DFT results

formula, symmetry, system, theory, displacement d_max of the most displaced host atom [Å]
In2Ga5As6Sb, R3m, "neutral O interstitial, 42-atom cell", DFT (r2SCAN), 0.470
TiZr2HfO8, P-42m, "neutral Li_i, cell size N_atoms = 24", DFT (r2SCAN), 0.203
HfTi2In, P4/mmm, "neutral O interstitial, 32-atom cell", DFT (r2SCAN), 0.117
stillwellite-type LaBSiO5, P3_1, "neutral Si_i, cell size N_atoms = 24", DFT (r2SCAN), 1.497